TlCoTaS₃ [P2₁/m, No. 11]
functional: DFT (r2SCAN)
abs(m_spin) on Co (SOC): 1.44 μ_B
abs(m_spin) on Ta (SOC): 0.17 μ_B
net spin moment with SOC: 1.22 μB per formula unit

PuAuAs₂ [P4/nmm, No. 129]
functional: DFT (r2SCAN)
abs(m_spin) on Pu (SOC): 4.53 μ_B

NbFe₄Ir [F4̄3m, No. 216]
functional: DFT (r2SCAN)
abs(m_spin) on Nb (SOC): 0.63 μ_B
abs(m_spin) on Fe (SOC): 2.64 μ_B
abs(m_spin) on Ir (SOC): 0.64 μ_B
net spin moment with SOC: 9.96 μB per formula unit

Bi₂OsO₆ [P1̄, No. 2]
functional: DFT (r2SCAN)
abs(m_spin) on Os (SOC): 0.37 μ_B

Cu₂NpCl₆ [P2₁/c, No. 14]
functional: r2SCAN+rVV10
abs(m_spin) on Np (SOC): 2.78 μ_B
net spin moment with SOC: 2.87 μB per formula unit

USbSe [P4/nmm, No. 129]
functional: r2SCAN+rVV10
abs(m_spin) on U (SOC): 2.42 μ_B
net spin moment with SOC: 2.63 μB per formula unit

Ti₅WZn₂ [I4/mmm, No. 139]
functional: DFT (r2SCAN)
abs(m_spin) on W (SOC): 0.22 μ_B
net spin moment with SOC: 2.85 μB per formula unit

VPd₁₄Sn [P4/mmm, No. 123]
functional: DFT (r2SCAN)
abs(m_spin) on V (SOC): 1.67 μ_B
net spin moment with SOC: 1.23 μB per formula unit